Simulation summary

4H-SiC [P63mc, hexagonal], (F(i) + S(C)) complex, 4H polytype, charge 0, spin 1/2, on the hexagonal site of C, about Cs symmetry
functional: r2SCAN on HSE06 geometries
remark: probably depends on the cell's size
summed spin population Σρ(C): 0.26 electrons
summed spin population Σρ(F): 0.00 electrons
summed spin population Σρ(S): 0.02 electrons
summed spin population Σρ(Si): 0.71 electrons

cubic diamond (C), Zr(C), charge -1, spin 1/2, about D2d symmetry
functional: DD-PBE0 on HSE06 geometries
summed spin population Σρ(C): 0.53 electrons
summed spin population Σρ(Zr): 0.47 electrons